Simulation summary

* diamond cubic silicon [Fd-3m, cubic], Al$_{\mathrm{Si}}$–O$_{\mathrm{i}}$, spin-polarized, total moment 0 μB at charge state +1 and 1 μB at charge state 0: HISS (remark: one charge is never the lowest (negative U); one vibration describes it poorly; such values missed their lab check) effective harmonic phonon energy of the q = +1 potential energy curve in the +1/0 configuration coordinate diagram 39 meV, effective harmonic phonon energy of the q = 0 potential energy curve in the +1/0 configuration coordinate diagram 24 meV